third intermediate in the aqueous cleavage of the Si-N bond of SiF3-NHSiH3 (a cluster model of silicon nitride) by water (helped by H2SO4), 3 further explicit waters, etchant at 1 mol/L, its parts already together, associative path; at this point: adduct / B3LYP-D4/C-PCM / interatomic distance r(Si-N) for the bond to the departing group: 1.925 angstrom
Int2 (Si(CH3)(NH2)2-NHSiH3 + H3PO4, Si–N cleavage, SiCN cluster model, aq.), 3 further explicit waters, etchant at 1 mol/L, associative path; at this point: adduct / B3LYP-D4/C-PCM / interatomic distance r(Si-N) for the bond to the departing group: 1.727 angstrom / Si-O bond length (entering group): 1.681 angstrom / entering group–reaction centre–leaving group bond angle: 121 degrees
sixth transition state in the aqueous cleavage of the Si-N bond of SiF3-N(SiH3)2 (a cluster model of silicon nitride) by water (helped by F⁻), 3 further explicit waters, etchant at 1 mol/L, associative path; at this point: Si-N breaks / B3LYP-D4/C-PCM / interatomic distance r(Si-N) for the bond to the departing group: 2.299 angstrom / magnitude of the imaginary vibrational frequency: 187 1/cm
second intermediate in the aqueous cleavage of the Si-N bond of Si(NH2)2-NH in the ring Si(NH2)2NH(SiH2NH) (a cluster model of silicon nitride) by water (helped by H3PO4), 3 further explicit waters, etchant at 1 mol/L, associative path; at this point: adduct / B3LYP-D4/C-PCM / interatomic distance r(Si-N) for the bond to the departing group: 2.077 angstrom / Si-O bond length (entering group): 1.659 angstrom / entering group–reaction centre–leaving group bond angle: 94 degrees
the second transition state in the aqueous cleavage of the Si-N bond of Si(NHSiH3)(NH2)2-NH2 (a cluster model of silicon nitride) by HF2⁻, 3 further explicit waters, etchant at 1 mol/L, associative path; at this point: Si-N breaks / B3LYP-D4/C-PCM / interatomic distance r(Si-N) for the bond to the departing group: 2.706 angstrom / magnitude of the imaginary vibrational frequency: 91 1/cm
first intermediate in the aqueous cleavage of the Si-N bond of SiH(NH2)2-NHSiH3 (a cluster model of hydrogen-rich nitride or polysilazane) by OH⁻, 3 further explicit waters, etchant at 1 mol/L, associative path; at this point: adduct / B3LYP-D4/C-PCM / interatomic distance r(Si-N) for the bond to the departing group: 1.779 angstrom / Si-O bond length (entering group): 1.811 angstrom / entering group–reaction centre–leaving group bond angle: 92 degrees
the first intermediate in the aqueous cleavage of the Si-N bond of Si(NH2)2F-NHSiH3 (a cluster model of silicon nitride) by acid hydrolysis with H3O⁺, 2 further explicit waters, etchant at 1 mol/L, associative path; at this point: adduct / B3LYP-D4/C-PCM / interatomic distance r(Si-N) for the bond to the departing group: 1.713 angstrom / Si-O bond length (entering group): 1.890 angstrom / entering group–reaction centre–leaving group bond angle: 89 degrees
second transition state of HF-aided water attack on the silicon nitride model cluster Si(NHSiH3)3-NH2 in aqueous solution (Si–N cleavage pathway), 3 further explicit waters, etchant at 1 mol/L, associative path; at this point: Si-N breaks / B3LYP-D4/C-PCM / interatomic distance r(Si-N) for the bond to the departing group: 2.479 angstrom / magnitude of the imaginary vibrational frequency: 112 1/cm
fifth transition state in the aqueous cleavage of the Si-N bond of Si(NH2)2F-NHSiH3 (a cluster model of silicon nitride) by HF2⁻, 2 further explicit waters, etchant at 1 mol/L, associative path; at this point: H transfer / B3LYP-D4/C-PCM / interatomic distance r(Si-N) for the bond to the departing group: 2.027 angstrom / magnitude of the imaginary vibrational frequency: 1011 1/cm
gas-phase ligand exchange Ru(Me-amd)2(CO)2 + SiH2Cl2 → Ru(Me-amd)Cl(CO)2 + SiH2ClN(C(CH3)(NCH3))(CH3), Me-amd: N,N'-dimethylacetamidinate / ωB97X-D3(BJ) / length of the newly formed Si–N bond in the second product: 1.79 angstrom / Si-N Mayer BO (bond formed, product 2): 1.37 / Si Hirshfeld charge (product 2): 0.33 e
first transition state in the aqueous cleavage of the Si-N bond of Si(NH2)3-NHSiH3 (a cluster model of silicon nitride) by H2O2 (keeping its O-O bond), 3 further explicit waters, etchant at 1 mol/L, associative path; at this point: Si-O forms / B3LYP-D4/C-PCM / interatomic distance r(Si-N) for the bond to the departing group: 1.709 angstrom / magnitude of the imaginary vibrational frequency: 54 1/cm / length of the forming Si–O bond: 2.656 angstrom / bond angle between the attacking and departing groups: 76 degrees
the second intermediate in the aqueous cleavage of the Si-N bond of Si(OH)3-NH2 (a cluster model of silicon nitride) by NH2OH (by its O), 3 further explicit waters, etchant at 1 mol/L, associative path; at this point: adduct / B3LYP-D4/C-PCM / interatomic distance r(Si-N) for the bond to the departing group: 1.969 angstrom
Si(CH3)2(NH2)-NHSiH3 (solvent: water), prior to attack on the bond marked by the dash / B3LYP-D4/C-PCM / interatomic distance r(Si-N) for the bond to the departing group: 1.748 angstrom
second intermediate in the aqueous cleavage of the Si-N bond of Si(NHSiH3)2F-NHSiH3 (a cluster model of silicon nitride) by F⁻, 3 further explicit waters, etchant at 1 mol/L, associative path; at this point: adduct / B3LYP-D4/C-PCM / interatomic distance r(Si-N) for the bond to the departing group: 1.733 angstrom / Si-O bond length (entering group): 1.686 angstrom / entering group–reaction centre–leaving group bond angle: 119 degrees
fourth transition state in the aqueous cleavage of the Si-N bond of Si(NH2)3-NHSi(OH)3 (a cluster model of silicon nitride) by HF2⁻, 3 further explicit waters, etchant at 1 mol/L, associative path; at this point: Si-N breaks / B3LYP-D4/C-PCM / interatomic distance r(Si-N) for the bond to the departing group: 2.501 angstrom / magnitude of the imaginary vibrational frequency: 112 1/cm
first saddle point along the Si–N bond-breaking path for Si(OH)3-N(CH3)2 (SiCN cluster model) + HF + H3O⁺ in water, 3 further explicit waters, etchant at 1 mol/L, its parts already together, associative path; at this point: Si-F forms and H transfer / B3LYP-D4/C-PCM / interatomic distance r(Si-N) for the bond to the departing group: 1.884 angstrom / magnitude of the imaginary vibrational frequency: 216 1/cm / length of the forming Si–F bond: 2.333 angstrom / bond angle between the attacking and departing groups: 173 degrees